Simulation summary

Q: What does HSE06-D3//r²SCAN+rVV10 give for CO adsorbed on α-cristobalite SiO2(101) with 4.9 NH2 per nm² (coverage 0.61 per nm², intact) (remark: not checked against measurements; the surface is metastable, as it has a lower form; at best metastable, as a reacted form is lower in r2SCAN+rVV10)?
A: The adsorption energy (negative if bound) is -0.21 eV.

Task: estimate the PBEsol ΔSCF on r²SCAN+rVV10 geometries result for a Cl atom (bonded to 3 W of the surface) of the adsorbed product of the step SiCl4 → SiCl3* + Cl* on clean W(110) surface (adsorbed at a surface density of 0.88 × 10¹⁴ per cm²) (remark: its lab check passed, but had no case like this; the product may have lower forms).
Answer: core-level Cl 2p3/2 binding energy (from the Fermi level, calibrated to one measured line) 199.61 eV

Task: estimate the harmonic transition-state theory on rev-vdW-DF2 result for the elementary step cyclo[C(CH2O)CHCHCHCH]* + O* -> cyclo[C(CHO)CHCHCHCH]* + OH* on the Ir(100) surface (remark: this method missed its lab check on barriers).
Answer: log10 of the forward rate constant in s⁻¹ (200 °C, per site at unit coverages) 1.5, log10 of the forward rate constant in s⁻¹ (300 °C, per site at unit coverages) 3.5, log10 of the forward rate constant in s⁻¹ (400 °C, per site at unit coverages) 5.0 and log10 of the backward rate constant in s⁻¹ (300 °C, per site at unit coverages) 2.1

Q: What does HSE06-D3(BJ)//r²SCAN+rVV10 give for the reaction P(SiH3)3(g) + Cl* → P(SiH3)2* + SiH3Cl(g) (exchange with a surface group; the two bonds swap partners) at a surface Si atom on Cl-terminated Si(001)-(2×1) (computational cell spanning 2.36 nm^2) (remark: not checked against measurements)?
A: The activation barrier (from the adsorbed state) is 1.16 eV, the transition-state energy (relative to the separated reactants) is 0.73 eV and the reverse barrier (from the adsorbed products) is 0.69 eV.

Q: What does optB88-vdW//rev-vdW-DF2 give for the MoCl4* + H* → MoCl3* + HCl* step on Si-terminated MoSi2(112) (tetragonal phase) at 7.3 nm⁻² H precoverage (periodic surface cell of 1.24 square nanometres) (remark: the same calculation in rev-vdW-DF2 missed its lab check on clean surfaces' barriers; the barrier may be too high, as the path starts above the reactants' lowest state; the surface itself rearranges; the layer rearranges into a higher form than its reference, and a lower one may exist; the barrier may be too low, as DFT didn't follow the whole path; only an estimate, as no saddle converged)?
A: The activation barrier from the separately adsorbed reactants is 1.50 eV and the energy of the transition state less that on the clean surface, both relative to the gas is 1.02 eV.

Q: What does LAK on r²SCAN geometries give for an O atom (bonded to 3 In and 1 Zn; 2.67 Å from the defect) at interstitial H (charge -1; as H on metal; nearest metals In at 1.8 Å, Zn at 2.2 Å, Zn at 2.5 Å, In at 2.7 Å and In at 3.0 Å) in amorphous In-Zn oxide (In:Zn = 2:1) (remark: such values missed their lab check; a learned potential made the glass; usually not the lowest form at this charge; includes a lasting rearrangement of the glass)?
A: The quadrupole coupling C_Q of ¹⁷O is 2.50 MHz.

Task: estimate the r²SCAN+rVV10 result for one Ar atom in a-LaAlO3 (lowest-energy solute site in one amorphous cell, centred 2.12 Å from the nearest atom of the solute-free host, minimum solute–host separation r(Ar–O) = 2.85 Å) (remark: not checked against measurements; a learned potential made the glass; bonds of the glass change; counted from a lower form of the glass; a structure isn't fully relaxed).
Answer: solution energy (from the free gas, negative if bound) 0.52 eV and zero-point correction to the solution energy 0.03 eV

Task: estimate the DD-PBE0 on HSE06 geometries result for Al on Ge's site next to F on O's site in α-quartz GeO2 [P3121] (charge -1, spin 1/2, about C1 symmetry, nucleus: F with 1 Al at 1.73 Å, part of the defect, 2.29 Å from the atom with the most spin) (remark: this charge is never the stable one).
Answer: isotropic ¹⁹F hyperfine coupling a 848 MHz, axial ¹⁹F hyperfine coupling b (A∥ = a + 2b) 178 MHz and net spin on the atom (in its Voronoi cell) 0.120 electrons

Task: estimate the r²SCAN+rVV10 result for the reaction NH3(g) → NH2* + H* (dissociative adsorption; NH2 goes to the In rest atom and H to the In adatom) at an adatom and the nearest rest atom (bare In and bare In) on clean InN(0001)-(2×2) surface with In adatoms (1.30 nm² simulation cell).
Answer: Bader charge of the reacting N atom at the transition state -1.19 e and Bader charge of the reacting H atom at the transition state -0.15 e

Task: estimate the hybrid DFT (HSE06) result for Li on Ga's site next to Sc on Ga's site in wurtzite GaN [P63mc] (charge -1, spin 1/2, about C1 symmetry, nucleus: N with 4 Ga at 1.95 to 1.96 Å, 2.99 Å from the atom with the most spin).
Answer: principal ¹⁴N hyperfine value (smallest in size) 1.60 MHz, principal ¹⁴N hyperfine value (middle in size) 1.61 MHz, principal ¹⁴N hyperfine value (largest in size) 9.19 MHz and core-polarization part of the isotropic ¹⁴N hyperfine coupling -2.44 MHz

Task: estimate the harmonic transition-state theory on rev-vdW-DF2 result for the reaction HCOOH* → CHOH* + O* on Rh(111) precovered with 1.3 hfac per nm² (1.57 nm² cell, hfac: hexafluoroacetylacetonate) (remark: this method missed its lab check on clean surfaces' barriers; the barrier may be too high, as the path starts above the reactants' lowest state; any barrier to entering the layer is left out).
Answer: log10 of the reaction probability per collision from the gas (300 °C, if the layer doesn't block it) -6.1

Q: What does hybrid DFT (HSE06) give for a Ga dangling bond (backed by three As) with Ge in place of the Ga near the interface of Al2O3 on In0.5Ga0.5As(110) (In0.5Ga0.5As side of interface 2, the lower (110) face of In0.5Ga0.5As against Al2O3, 0.8 Å in) (remark: one site in one model)?
A: The net spin moment (charge state +1) is 1 μB, the length of the Ge atom's shortest bond, to As (charge state +1) is 2.454 Å, the intrinsic atomic orbital (IAO) charge of the Ge atom (charge state +1) is 0.17 e and the largest Hirshfeld spin of one atom, on Ge (charge state +1) is 0.47 μB.

Q: What does hybrid DFT (HSE06) give for Ge_{Al}–C_{N} in wurtzite aluminium nitride (charge -1, spin 1/2, about Cs symmetry, nucleus: N with 3 Al at 1.85 to 1.87 Å and 1 Ge at 2.02 Å, 2.02 Å from the atom with the most spin, mean of 2 alike) (remark: this charge is never the stable one)?
A: The net p spin on the atom (in its PAW sphere) is 0.081 electrons.

Q: What does r²SCAN ΔSCF on r²SCAN+rVV10 geometries give for an N atom (bonded to C and W; one of 2 alike) of intact adsorbed W(NtBu)2(NMe2)2 on OH-terminated m-HfO2(-111) (terminal OH: 2.3 nm⁻², bridging OH: 2.3 nm⁻²) (adsorbed at a surface density of 0.57 × 10¹⁴ per cm²) (remark: not checked against measurements; at best metastable, as a reacted form is lower)?
A: The core-level N 1s binding-energy shift (relative to N bonded to C and W in gaseous W(NtBu)2(NMe2)2) is 0.22 eV, the initial-state part of the N 1s shift (relative to N bonded to C and W in gaseous W(NtBu)2(NMe2)2) is 1.07 eV and the final-state (screening) part of the N 1s shift (relative to N bonded to C and W in gaseous W(NtBu)2(NMe2)2) is -0.85 eV.

Task: estimate the r²SCAN molecular dynamics result for the recoil ejection of NH3 from the surface of β-Si3N4(0001) with 6.0 NH2 and 6.0 NH per nm², after adding 1.3 HF per nm² (NH3 launched outward along the normal with 0.4487 eV, all its atoms at one velocity, no covalent anchoring, N sitting 0.64 Å lower than the highest atom, cell area 1.50 nm², 0 K, one run) (remark: may be off, as the trajectory didn't conserve energy well).
Answer: magnetic moment within the NH3's atomic spheres (at 23.8 fs) 0.00 μB, magnetic moment within the NH3's atomic spheres (at 49.3 fs) 0.00 μB and magnetic moment within the NH3's atomic spheres (at 79.3 fs) 0.00 μB

Task: estimate the r²SCAN+rVV10 result for the band of the C-H stretch of CH3 bonded to Mo and Si (the 2nd highest in wavenumber of 3 such; one mode per cell) at the reacting site after the step SiHMe3 → SiMe3* + H* on clean Mo(110) surface (slab model with a cell area of 1.1 nm²) (remark: the product may have lower forms).
Answer: mean length of the stretching bonds 1.125 Å and Cartesian force constant between the bond's two atoms (along the bond) 21.5 eV/Å²